| compound | case | theory | remark | reaction energy (electronic) [eV] | reaction free energy ΔG(T = 200 °C, p_i = 1 bar for each gas) [eV] | reaction free energy ΔG(T = 300 °C, p_i = 1 bar for each gas) [eV] | reaction free energy ΔG(T = 400 °C, p_i = 1 bar for each gas) [eV] |
|---|---|---|---|---|---|---|---|
| the reaction Ru(Me-amd)2(CO)2(g) + 3 HCHO(g) → Ru(s) + 2 C2H4(g) + 4 HCN(g) + 5 CO(g) + 6 H2(g) | Me-amd: N,N'-dimethylacetamidinate | RPBE//rev-vdW-DF2 | this method missed its lab check, putting depositions too far uphill | 8.89 | -1.50 | -3.30 | -5.11 |